crystal	symmetry	case	theory	remark	result
the reaction CH3CH2C* → CH3CHC* + H* on Al-terminated γ-TiAl(110)	-	-	rev-vdW-DF2	not checked against measurements	energy change of the surface reaction, each species adsorbed on its own -0.03 eV
aluminum (110) surface, bare before adsorption, with 13.3 × 10¹⁴ S atoms/cm² adsorbed	-	removal of one surface atom as Al(g), in-plane supercell area: 0.90 nm2	RPBE//r2SCAN+rVV10	not checked against measurements; a rebuilt layer, which a real surface needn't reach; an upper bound	ΔE<sub>removal</sub> at the most favorable site found, with any ligands drawn from the surface 4.01 eV
scandium trialuminide (Al<sub>3</sub>Sc)	Pm-3m	off-stoichiometric, +0.2 at.% Al	PBEsol + transition-state theory with r2SCAN vibrations	the same calculation in r2SCAN missed its lab check on diffusion in compounds; a lower path may exist	diffusion activation energy Q at 300 °C for net transport of entire formula units (not tracer diffusion) 3.39 eV; log10[D<sub>f</sub>.u. (cm² s⁻¹)] for net mass transport of complete formula units, not tracer diffusion, at 100 °C -46.8; log10[D<sub>f</sub>.u. (cm² s⁻¹)] for net mass transport of complete formula units, not tracer diffusion, at 300 °C -31.1; log10[D<sub>f</sub>.u. (cm² s⁻¹)] for net mass transport of complete formula units, not tracer diffusion, at 400 °C -26.6
low-density amorphous InGaZnO<sub>4</sub> (5.24 g/cm³) containing one interstitial O<sub>2</sub> molecule	-	site beside a cavity, triplet O<sub>2</sub> when q = 0, no metal–O bond at either end	DD-PBE0	a learned potential made the glass; not checked against measurements, and a related check on crystals missed; one site in one model; includes a lasting rearrangement of the glass	effective Hubbard correlation energy U of the defect 0.33 eV
a-Al<sub>2</sub>O<sub>3</sub> with an OH site density of 7.2 sites/nm²	-	reaction O-H* + MoCl5 → O-MoCl4* + HCl at a full inhibitor layer of pyrrole (bound by pyrrole + OH* → C4H4N* + H2O; 2.7 per nm²), 1.11 nm² periodic slab model	rev-vdW-DF2//r2SCAN+rVV10	not checked against measurements; one patch of a glass that a learned potential made; the separated products may be too high; the slab has a lower form	reaction energy from the separated reactants to the separated products -0.43 eV
clean Si(001)-2×1	-	band of the Si-P stretch of PH2 bonded to Si (mixed with the motion of the slab's own bonds; one mode per cell) at the reacting site after the step PH3(g) → PH2* + H* (at the two atoms of one dimer (bare Si and bare Ge)), 2.4 nm² cell	r2SCAN+rVV10	the product may have lower forms	ω<sub>harm</sub> 465 cm⁻¹
the gas-phase ion-pair formation e⁻ + CF3OCHF2 → CF3OCF2⁺ + H⁻ + e⁻	-	parent molecule: difluoromethyl trifluoromethyl ether	PBE0-D3(BJ)//ωB97X-D3(BJ)	not checked against measurements	thermochemical onset at 0 K 11.82 eV
C	Fd-3m	O on C's site next to a vacancy of C, charge -1, spin 3/2, about Cs symmetry, nucleus: C with 4 C at 1.53 to 1.55 Å, 2.34 Å from the atom with the most spin, mean of 2 alike	r2SCAN on HSE06 geometries	the ground state is unsure; in a test radical the isotropic part was over 25% off the all-electron value	isotropic ¹³C hyperfine coupling constant 15.0 MHz; ¹³C anisotropic hyperfine parameter b (A∥ = a + 2b) 1.47 MHz
Y<sub>2</sub>Ni<sub>2</sub>Ga	Immm	crystal structure from r²SCAN, cell edges a, b, c in order of increasing length	GGA-PBEsol	-	product of bulk resistivity and electron mean free path for current along a, with constant mean free path 10.7 ×10⁻¹⁶ Ω m²; resistivity–mean free path product for transport along b, constant-λ approximation 24.1 ×10⁻¹⁶ Ω m²; product of bulk resistivity and electron mean free path for current along c, with constant mean free path 13.4 ×10⁻¹⁶ Ω m²; ρλ product (constant mean free path, from the direction-averaged conductivity) 14.3 ×10⁻¹⁶ Ω m²
atomic Cl adsorbed on hydroxylated rutile SnO2(110), with 4.7 terminal OH and 4.7 bridging OH per nm²	-	coverage 0.78 per nm²	HSE06-D3//r2SCAN+rVV10	not checked against measurements; depends on the slab's thickness	E<sub>ad</sub> (negative values indicate attraction to the surface) -0.61 eV; E<sub>ads</sub> (vs. ½ Cl<sub>2</sub>) 0.70 eV
reaction CoH(PF3)4(g) + SiCl4(g) + 3/2 H2(g) → CoSi(s) + 4 PF3(g) + 4 HCl(g)	-	-	ωB97M-V with measured sublimation enthalpies and rev-vdW-DF2's formation energy of the solid	this method missed its lab check	reaction enthalpy at 298 K 2.65 eV
surface reaction SiCl<sub>3</sub>CH<sub>3</sub>_ads → CH<sub>3</sub>_ads + SiCl<sub>3</sub>_ads over Mo(110)	-	-	RPBE//rev-vdW-DF2	not checked against measurements	energy change of the surface reaction, each species adsorbed on its own -1.24 eV
nitrogen substituting for oxygen in amorphous In<sub>2</sub>O<sub>3</sub>	-	n-type limit (E<sub>F</sub> at the CBM), references ½N<sub>2</sub> and ½O<sub>2</sub>	HISS	a learned potential made the glass; not checked against measurements, and a related check on crystals missed; a single hole may be bound too weakly	std. dev. of formation energy over sites, q = 0 0.33 eV
polar orthorhombic (Pca21) ZrO2 with Al on 6.25% of the cation sites and compensating vacancies on 1.56% of the O sites, with the dopants filling adjacent cation planes in turn, normal to the polar phase's b axis	-	stress-free, Zr30Al2O63 cell, single domain, axis 1 the long one and 3 along the polarization as counted from fluorite	DFT-LDA	not checked against measurements	C11 343 GPa; C22 385 GPa; C33 383 GPa; C23 131 GPa; C13 115 GPa; C12 145 GPa
rutile (titanium dioxide)	-	Fe atom occupying a Ti lattice site, charge 0, spin 2, about D2h symmetry, nucleus: Ti with 6 O at 1.93 to 1.99 Å, 2.9 Å from the atom with the most spin, mean of 2 alike	DD-PBE0 on HSE06 geometries	hardly checked against measurements for such a metal	⁴⁷Ti isotropic hyperfine coupling constant -2.05 MHz; A<sub>dip</sub>(⁴⁷Ti) (A∥ = A<sub>iso</sub> + 2A_dip) -0.32 MHz
Y2MgCu2	P4/mbm	r2SCAN structure	r²SCAN	-	mean Fermi velocity v<sub>F</sub> 3.90 ×10⁵ m/s
process SnH<sub>2</sub>I(g) + e⁻ → SnH<sub>2</sub>(g) + I⁺(g) + 2e⁻	-	-	PBE0-D3(BJ)//ωB97X-D3(BJ)	not checked against measurements	thermochemical onset at 0 K 12.22 eV
the gas-phase reaction [AgMe]2 → 2 AgMe	-	-	CCSD(T)//PBE0-D3(BJ)	not checked against measurements	enthalpy change of dissociation at 298 K 77.5 kJ/mol
H at an interstitial site in amorphous In-Ga-Zn oxide (In:Ga:Zn = 2:1:2 at. ratio)	-	structure 6, 161 atoms per cell	HSE	a learned potential made the glass; not checked against measurements; the RPA puts such levels lower in energy	position of the (+1/-1) defect level below the bottom of the conduction band (energetically most favourable site for each charge, hydride centres only at -1) -1.05 eV; defect level +1/-1 below E<sub>C</sub> (positive = below the CBM), with each charge state at its minimum-energy site -0.48 eV
HfO2	P42/nmc	interstitial Na, with the pure elements as reservoirs	HSE	a lower state may be missing; not checked against measurements	defect formation enthalpy with the Fermi energy at midgap 1.82 eV; most stable charge state with the Fermi level at midgap 1 e; formation energy at the VBM for charge state +1 -1.33 eV
amorphous-phase Ga<sub>2</sub>O<sub>3</sub>	-	Ga atom (bonded to 5 O; 3.56 Å from the defect) at an O vacancy holding one H (charge +1; as H on metal; the missing O was bonded to 3 Ga; nearest metals Ga at 1.7 Å, Ga at 1.9 Å, Ga at 2.5 Å, Ga at 3.1 Å and Ga at 3.5 Å)	r²SCAN	not checked against measurements; a learned potential made the glass; without the cell's charged background, about 0.2 eV higher per unit of positive charge; with the core hole its sign may differ	Ga 1s XPS binding energy shift (initial-state approximation) referenced to the mean of all Ga sites in the defect-free film -0.03 eV; initial-state Ga 1s core-level binding energy shift relative to the same atom in the defect-free structure 0.09 eV
zero-bias MIM junction of FE HfO<sub>2</sub>(001) (Pca2_1) with Ir(111) on both sides	-	8 cation planes thick, fcc Ir strained to fit the film, abrupt single-domain model, polarization counted from cubic fluorite, at the interface that the polarization points toward	r2SCAN+rVV10	not checked against measurements; the electrode is strained by up to 6.4%	areal density of O(film)–Ir(electrode) contacts 7.6 per nm²; minimum O(film)–Ir(electrode) interatomic distance d<sub>min</sub> 2.12 Å; ⟨d⟩ of O(film)–Ir(electrode) contacts 2.13 Å; areal density of Hf(film)–Ir(electrode) contacts 30.6 per nm²; minimum Hf(film)–Ir(electrode) interatomic distance d<sub>min</sub> 2.79 Å; ⟨d⟩ of Hf(film)–Ir(electrode) contacts 3.10 Å
the reaction Al(C2H5)3* → Al(C2H5)2* + C2H5* on Al-terminated θ-CuAl2(001) precovered with 1.1 acac per nm²	-	1.83 nm² cell, acac: acetylacetonate	harmonic transition-state theory on rev-vdW-DF2	this method missed its lab check on clean surfaces' barriers; may be too fast, as any rise to the separated fragments isn't counted	log10 of the probability of reaction per impinging gas molecule at 300 °C, provided the layer does not block it 0.0
thermal ALD of RhSi on Si-terminated MnP-type RhSi(011) (axes b < a < c) from Rh(acac)(CO)2, then SiH3Cl	-	doses: 10 Pa for 2 s then 100 Pa for 10 s, with 5 s purges, acac: acetylacetonate	a mean-field microkinetic model on r2SCAN+rVV10//rev-vdW-DF2 (worse than guessing on published processes)	this model missed its lab check; growth from the precursor alone may be false; the precursor already loosens a ligand as it lands; the model has no sink for the precursor's carbon, so any that stays limits growth; some by-products' volatility is assumed; saturation is unsure, as dense layers rebuild the surface; no growth of RhSi, with solid SiO2 favoured; that may be false, as this functional puts deposition too far uphill	net per-cycle Rh growth at 200 °C 0.00 atoms/nm²; net per-cycle Si growth at 200 °C 0.00 atoms/nm²; net per-cycle Rh growth at 300 °C 0.00 atoms/nm²; net per-cycle Si growth at 300 °C 0.00 atoms/nm²
La-substituted ZnO (P63mc, Zn-site dopant fraction 2.78%, dopant concentration 1.2×10²¹ cm⁻³)	-	periodic dopants in charge state q = 0, undoped lattice parameters from r2SCAN, w/o SOC	TASK on r2SCAN geometries	not checked against measurements	host-core-aligned shift of the valence band maximum (VBM) with doping 0.000 eV; retained spectral weight at the valence band maximum (VBM) 89 %; proportion of the VBM wavefunction residing on La 0.1 %; doping-induced conduction band edge shift (aligned at the host cores) 0.009 eV; Bloch spectral weight of the CB edge 94 %; La character of the CBM 1.3 %
β-silicon nitride	-	Ce atom occupying a Si lattice site	DD-RSH-CAM	this charge state isn't settled	closest cerium–nitrogen distance, charge state -3 2.16 Å; Δr(Ce) from the lattice site, q = -3 0.29 Å
CsCl-type ruthenium monosilicide	-	r2SCAN lattice parameters and atomic positions	GGA-PBEsol	-	Sharvin conductance per unit area through the (001) plane 0.453 ×10¹⁵ S/m²; Sharvin conductance per unit area through the (110) plane 0.449 ×10¹⁵ S/m²; Sharvin conductance per unit area through the (111) plane 0.453 ×10¹⁵ S/m²
the reaction SiH3Cl* → SiH2Cl* + H* on Si-terminated NiSi2(111)	-	-	rev-vdW-DF2	this method missed its lab check	transition-state energy relative to the adsorbed reactant 0.52 eV; apparent activation barrier, referenced to the gas-phase reactant 0.23 eV
gas-phase reaction BH2(vinyl) → BH3 + C2H2	-	-	ωB97M-V//PBE0-D3(BJ)	not checked against measurements	ΔrH(298 K) 206.9 kJ/mol; Gibbs free energy of reaction at 298 K and 1 bar 170 kJ/mol; Gibbs free energy of reaction at 500 K and 1 bar 145 kJ/mol; Gibbs free energy of reaction at 700 K and 1 bar 119 kJ/mol
Ta at the (11-24)[1-100] symmetric tilt grain boundary in hcp Ru	-	one solute atom per 0.65 nm²	r²SCAN	not checked against measurements; the host has moments that may be an artifact	surface segregation energy from a substitutional site in bulk Ru, solute at its most stable site on either fracture surface (negative if bound) -0.42 eV
Ti_Si at the (110) twin boundary of MnP-type NiSi	-	one impurity atom per 0.68 nm²	GGA-PBEsol	not checked against measurements; the fracture surfaces are metastable	free-surface minus interface segregation energy per solute atom (Rice-Wang, negative = embrittling), with the solute at its as-cleaved surface site 0.50 eV
diamond-cubic germanium	Fd-3m	substitutional Pb, neutral charge state	r²SCAN	-	separation between the lead atom and each of its 4 nearest germanium atoms 2.64 Å; longitudinal force constant Φ<sub>L</sub>(Pb–Ge) for the 4 Ge atoms nearest to Pb 7.1 eV/Å²